We ran r2SCAN + Kubo-Greenwood on PBEsol geometries on randomly distributed O interstitials in WSi$_{2}$ (I4/mmm) (N$_{defects}$/N$_{sites}$ = 3.2/100, static ions, directional average) (remark: not checked against measurements; over 15% unsure, as the sampled cells differ; the extrapolation to zero broadening is over 20% unsure; the cells have too few levels near the Fermi level for a sure extrapolation; the host has few or slow carriers, so it may be off severalfold) and found that its residual resistivity is 122 μΩ cm and its residual resistivity per defect concentration is 38 μΩ cm per % of sites.
We ran optB88-vdW//rev-vdW-DF2 on the reaction Cu(C2H5)* + H* → Cu* + C2H6* on Cu(111) (remark: this method puts whole depositions too far uphill) and found that its reaction energy (each species adsorbed separately) is -0.64 eV.